Calculated properties

Within RPBE on r²SCAN geometries, one impact of a neutral 25 eV Ar atom on Si(111) fully capped with H on top Si sites, 5.2 nm⁻² of which have been exchanged for Cl (incidence normal to the surface, impact site 0.1 Å from the uppermost Si atom, passing 0.10 Å from H sitting 1.5 Å above the top and 0.10 Å from Si sitting at the top, target at 0 K, taken at the strongest force on the projectile) (remark: not checked against measurements; one trajectory, not a mean) is found to have a potential energy (relative to the slab at rest and the projectile far away) of 7.66 eV. Within r²SCAN, a Zn atom (bonded to 4 O at 1.95 to 1.98 Å) in amorphous ternary oxide containing indium and zinc in a mole ratio of 1 to 5 (defect-free quenched configuration #6) (remark: such values missed their lab check; a learned potential made the glass) is found to have a quadrupole coupling C_Q of ⁶⁷Zn of 8.1 MHz and a field-gradient asymmetry η of 0.41. gaseous SiMe2(iPr) (name: isopropyldimethylsilicon) was studied in G0W0@ωB97X-D3(BJ)//ωB97X-D3(BJ) (remark: not checked against measurements), where its binding energy of occupied level 13 (counted from the highest, with levels of like energy grouped) equals 22.1 eV, its binding energy of occupied level 14 (counted from the highest, with levels of like energy grouped) equals 22.6 eV and its binding energy of occupied level 15 (counted from the highest, with levels of like energy grouped) equals 24.7 eV. Within GGA-PBEsol, a single Mo adatom on Al(111) with Ti in a quarter of its top layer (remark: not checked against measurements; the added element's arrangement is assumed) is found to have a hopping diffusion barrier in the easiest direction of 0.989 eV and a barrier for exchange with a surface atom of 0.717 eV. Within TASK on r²SCAN geometries, SiGe (F-43m) with Pb on 1.56% of the Ge sites (3.7×10²⁰ cm⁻³) (ordered alloy, periodic array of neutral dopants, at the undoped r2SCAN lattice, no spin-orbit coupling) (remark: not checked against measurements) is found to have a dopant scattering potential for electrons (rms matrix element times cell volume, between states 0.57 Å⁻¹ apart and 0.04 eV from the band edge) of 2 eV Å³. Within r²SCAN on r²SCAN+rVV10 geometries, a C atom (in C5H7O2; bonded to O and 2 C; one of 2 alike) of reacted acetylacetone (enol) (split into C5H7O2 (on Zn) and H (on O)) on bare w-ZnO(10-10) (adsorbed at an areal density of 0.75/nm²) (remark: other products may be lower; less sure, as electrons probably drifted into a level that the hole pulls down) is found to have a Bader charge of C (with the core hole, counting its charge) of -0.40 e and an adsorbate's gain of Bader electrons with the core hole (which overstates the charge transfer) of 0.28. Y_Al-N_i in AlN (aluminium nitride) (charge +2, spin 1/2, about C1 symmetry, nucleus: N with 4 Al at 1.82 to 1.91 Å, 3.33 Å from the atom with the most spin) was studied in HSE, where its net p spin on the atom (in its PAW sphere) equals 0.020 electrons. Within ωB97M-V/SMD//B3LYP-D4, the third transition state in the aqueous cleavage of the Ge-N bond of GeF3-NH2 (a cluster model of the oxidised surface of a nitride of Ge) by HF2⁻ (3 further explicit waters, etchant at 1 mol/L, associative path; at this point: 3 H transfers) is found to have a Ge-N Wiberg bond order (bond to the leaving group) of 0.71, an intrinsic atomic orbital charge on the central Ge of 1.82 e and an intrinsic atomic orbital charge on the leaving N of -0.88 e. Within B3LYP-D4/C-PCM, the fourth transition state in the aqueous cleavage of the Si-Si bond of SiHF2-SiH3 (a cluster model of silicon) by NH2O⁻ (3 further explicit waters, etchant at 1 mol/L, associative path; at this point: Si-Si breaks) is found to have a Si-Si distance (bond to the leaving group) of 2.933 Å and a magnitude of the imaginary frequency of 131 cm-1. Be on Al's site in α-Al2O3 (R-3c) (charge -1, C3 symmetry, atom: the defect's Be, with 3 O as neighbours) was studied in PBEsol at r²SCAN's lattice, where its single-atom (Einstein) wavenumber (stiffest axis, with all other atoms held) equals 662 cm-1. Within r²SCAN+rVV10//rev-vdW-DF2, HCOOH on Ru(0001) with 9.8 preadsorbed O atoms per nm² (supercell area of 1.02 nm²) (remark: the same calculation in rev-vdW-DF2 missed its lab check on clean surfaces) is found to have an adsorption energy (negative if bound) of -1.21 eV and a change in adsorption energy from the clean surface (positive if weaker) of -0.19 eV. Within PBEsol on r²SCAN+rVV10 geometries, a shorted capacitor of polar (Pca21) Hf0.5Zr0.5O2 (001) on Ti-ended TiN(111) and under Ta-ended TaN(111) (8 cation planes thick, ordered alloy, rock-salt TiN and rock-salt TaN strained to fit the film, abrupt single-domain model, polarization counted from cubic fluorite, polarized away from the top interface) (remark: the same calculation in HSE06 missed its lab check; an electrode reconstructed; the film became distorted at an interface) is found to have an electron barrier (interface that the polarization points away from) of 0.83 eV, an electron barrier (interface that the polarization points toward) of 0.28 eV, a hole barrier (interface that the polarization points away from) of 3.18 eV and a hole barrier (interface that the polarization points toward) of 3.73 eV. Co_i in cubic ordered Mg0.75Cd0.25Te (P-43m) (alloy with ordered site occupancies) was studied in HSE, where its distance from the Co atom to its nearest neighbour, Te (charge +2) equals 2.69 Å, its distance from the Co atom to its nearest neighbour, Te (charge +1) equals 2.71 Å and its distance from the Co atom to its nearest neighbour, Cd (charge -1) equals 2.62 Å. Within ωB97M-V/C-PCM//B3LYP-D4, the cleavage of the Ge-N bond by aqueous F⁻ in the GeF3-NH2 cluster model of an oxidized Ge nitride surface (associative pathway, 3 additional explicit waters, etchant concentration 1 mol/L) (remark: this method missed its lab check) is found to have a Gibbs energy of the reactant complex relative to the separated reactants (25 °C) of 31.4 kJ/mol, a Gibbs energy of the first intermediate relative to the separated reactants (adduct, 25 °C) of -29.2 kJ/mol, a Gibbs energy of the second transition state relative to the separated reactants (2 H transfers, 25 °C) of -8.7 kJ/mol, a Gibbs energy of the second intermediate relative to the separated reactants (adduct, 25 °C) of -48.1 kJ/mol, a Gibbs energy of the third transition state relative to the separated reactants (2 H transfers, 25 °C) of -29.5 kJ/mol and a Gibbs energy of the third intermediate relative to the separated reactants (adduct, 25 °C) of -56.7 kJ/mol. Within PBEsol on r²SCAN+rVV10 geometries, a freestanding polar orthorhombic (Pmn2_1) HfO2 (101) slab with 6 cation layers (3.4 × 5.1 × 3.8 Å indexing cell, 2 H2O adsorbed per 26 Å² cell on both top and bottom faces, faces labelled by as-cut polarization) (remark: not checked against measurements) is found to have an energy of the crystal that it was cut from relative to the bulk monoclinic (P21/c) phase of 115.1 meV per cation. Within rev-vdW-DF2//r²SCAN+rVV10, the ligand transfer F* + Hhfac → hfac* + HF, which hands hfac to a top Zr atom (originally bonded to 6 F) on amorphous ZrF4 (1.39 nm² cell) (remark: r2SCAN+rVV10 missed its lab check on barriers; one site of one small amorphous model; the saddle may be that of another motion) is found to have an activation barrier (from the adsorbed state) of 0.68 eV, a transition-state energy (relative to the separated reactants) of -0.19 eV and a reverse barrier (from the adsorbed products) of 0.11 eV. Within r²SCAN on r²SCAN+rVV10 geometries, a Si atom (in C4H13N2Si; bonded to H and 2 N, and to N of the surface) of the adsorbed product of the step N-SiH2(NEt2)* + NH2 → N-SiH(NH2)(NEt2)* + H (earlier: SiH2(NEt2)2 binds at N-H and loses NEt2 as HNEt2) on β-Si3N4(0001) (6.0 NH2/nm², 6.0 NH/nm²) (adsorbed at an areal density of 0.67/nm²) (remark: the product may have lower forms) is found to have a Bader charge of Si (ground state) of 2.99 e, a Bader charge of Si (with the core hole, counting its charge) of 2.78 e and an adsorbate's gain of Bader electrons with the core hole (which overstates the charge transfer) of 0.31. Within HSE, Fe_La in hexagonal lanthanum sesquioxide (charge +2, spin 7/2, about Cs symmetry, nucleus: La with 7 O at 2.34 to 2.72 Å, 3.41 Å from the atom with the most spin, mean of 2 alike) is found to have a net spin on the atom (in its Voronoi cell) of 0.000 electrons, a net p spin on the atom (in its PAW sphere) of 0.001 electrons and a net d spin on the atom (in its PAW sphere) of -0.001 electrons. The ligand transfer F* + SiCl3(CH3) → Cl* + SiFCl2(CH3), which hands Cl to a top La atom (originally bonded to 9 F) on LaF3 (0001) surface (1.33 nm² supercell) was studied in ωB97M-V//r²SCAN+rVV10 (remark: not checked against measurements; other bonds change too), where its adsorption energy before reaction (negative if bound) equals -0.67 eV, its reaction energy (from the separated reactants to the separated products) equals -0.66 eV, its reaction energy (from the separated reactants to the adsorbed products, before desorption) equals -1.40 eV and its desorption energy of the gaseous product equals 0.74 eV. Within r²SCAN+rVV10//rev-vdW-DF2, AlCl3* → AlCl2* + Cl* on Al-terminated RuAl(100) with 14.9 Al/nm² preadsorbed (supercell area of 1.07 nm²) (remark: the same calculation in rev-vdW-DF2 missed its lab check on clean surfaces' barriers; the layer is metastable) is found to have an activation barrier from the adsorbed reactant of 0.45 eV and an energy of the transition state relative to the gas-phase reactant of -1.28 eV. Within BEEF-vdW on rev-vdW-DF2 geometries, an ordered monolayer of the silanetriol C7H10O3Si (O-H* + R-Si(OH)3 → O-Si(OH)2R* + H2O, R = benzyl) on (0001) plane of low quartz (α-SiO2) with a silanol number of 9.7 OH/nm² (all geminal) (4.87 molecules per square nanometre, with 2 in the computational cell) (remark: this kind of calculation missed its lab check; such changes were mostly too negative; the silanes aren't cross-linked; includes a rearrangement of the surface) is found to have a change in work function on coating (the step in the vacuum level, with no band bending) of -0.40 eV. Within r²SCAN, a Zn atom (bonded to 5 O; to 4 O without the defect; 3.82 Å from the defect) at interstitial H (charge -1; as H on metal; nearest metals Ga at 1.6 Å, Zn at 1.7 Å, Zn at 2.8 Å, Ga at 3.1 Å and Zn at 3.4 Å) in amorphous Ga-Zn oxide (Ga:Zn = 1:2) (remark: such values missed their lab check; a learned potential made the glass; usually not the lowest form at this charge; includes a lasting rearrangement of the glass) is found to have a quadrupole coupling C_Q of ⁶⁷Zn of 18.1 MHz and a field-gradient asymmetry η of 0.37. Within transition-state theory on r²SCAN+rVV10, the reaction P=O + H2 → P(H)-OH of one molecule with one P=O bond in B- and P-doped silica glass with B:P:Si = 3:2:14 (simulated as Si28B6P4O75) (at one 1.46 Å bond picked as typical, with the attacked P bonded to 4 O, and the double bond's O to 1 P) (remark: not checked against measurements; the glass is a bond-switching model; may be several orders of magnitude too high; no tunnelling or back reaction) is found to have a log10 of the rate constant in s⁻¹ (once the molecule is beside the bond, 25 °C) of -26.6 and a log10 of the rate per bond in s⁻¹ (in equilibrium with the gas at 1 bar, 25 °C) of -30.3. Within r²SCAN, F_O-Ge_Y in cubic yttrium sesquioxide (charge q = 0, host site Y (CN 6, d(Y–O) = 2.28 Å)) (remark: such values missed their lab check) is found to have an initial-state O 1s binding-energy shift from the perfect crystal (one atom 3.7 Å from the defect's centre, the higher in value of 2 sorts there) of -0.01 eV. Within ωB97M-V//ωB97X-D3(BJ), gaseous Cr(CO)4(NMe3) (name: tetracarbonyl(trimethylamine)chromium) (remark: not checked against measurements) is found to have a vertical electron affinity of 0.65 eV, an adiabatic electron affinity of 0.98 eV and an anion vertical detachment energy of 1.40 eV. The etch step *Ga + *AsH2 + HF(g) → *Ga-F + AsH3(g) (HF turning AsH2 into AsH3, with its F going to Ga; once the site has reacted with 2 HF) on unpassivated In0.5Ga0.5As(110) surface (cell area 1.46 nm²) was studied in rev-vdW-DF2//r²SCAN+rVV10 (remark: not checked against measurements; other bonds change too; the alloy is an ordered stand-in), where its reaction energy (from the separated reactants to the separated products, at the best site found) equals 0.16 eV. P on Si's site with added H near the interface of pseudomorphic Si0.5Ge0.5 on Si(001) (depth in Si = 3.4 Å, relative to interface 1) was studied in HSE (remark: one site in one model; one charge is only metastable; the passivant doesn't stay bonded at the defect; its depth differs with its charge; this method missed its lab check), where its transition level above valence band of Si0.5Ge0.5 (+2/0) equals -0.18 eV and its transition level above valence band of Si0.5Ge0.5 (+1/0) equals -0.31 eV. Within HISS, interstitial O near the interfaces of the Hf0.5Zr0.5O2/SiO2/Si(001) structure (1.9 Å into the amorphous Hf0.5Zr0.5O2 from interface 3, the second interface of SiO2 with Hf0.5Zr0.5O2, bonded to 1 Hf + 1 O + 1 Zr at charge 0, bonded to 1 Hf + 1 Zr at charge -2, Fermi level at the VBM of Si, against O2 molecules) (remark: one site in one model; includes a wider rearrangement of the stack; the defect moves or rebonds away from this site; not converged with the cell's size; its depth differs with its charge; not checked against measurements) is found to have a formation energy (charge -2) of -2.34 eV. Within PBEsol on rescaled r²SCAN geometries, the bound Br–vacancy pair, with the vacancy on the Ir site, in orthorhombic IrSi (iridium monosilicide) (Pnma) (Br with 6 Si and 1 Ir neighbors, incl. vacancy formation, μ_Br from HBr with H2 released, μ_Ir from pure Ir) (remark: not checked against measurements) is found to have a solution energy (without zero-point energy) of 4.42 eV and a solution energy (with zero-point energy from r2SCAN) of 4.42 eV. Within HSE, Sc,P-codoped polar orthorhombic HfO2 (Pca2₁) with 6.25% Sc and 6.25% P on the cation sites (0 GPa, Hf28Sc2P2O64 quasirandom supercell, single configuration, single domain, 1-axis on the long axis, 3-axis on the polarization vector as defined from cubic fluorite) (remark: not checked against measurements) is found to have a piezoelectric constant d33,f of a clamped film (along c) of -4.58 pm/V. Within rev-vdW-DF2, the reaction RhCp(CO)2* → Rh(CO)2* + (Cp)* on Rh(100) (remark: this method missed its lab check; an adsorbate's ring lies on the surface, and has nearly left its metal) is found to have an activation barrier from the adsorbed reactant of 0.27 eV. an antipolar Pbca ZrO2 (001) slab in vacuum (6 cation layers) (indexed on a 10.1 × 5.3 × 5.1 Å cell, bare, doped with 1 La for Zr and 1 interstitial H per 53 Å² cell, dopants in the middle layers) was studied in one-shot HSE06 on r²SCAN+rVV10 orbitals and geometries (remark: not checked against measurements; includes a rearrangement of a face), where its solution energy (taking up hexagonal La2O3 and H2O and giving off monoclinic ZrO2) equals 0.399 eV per La.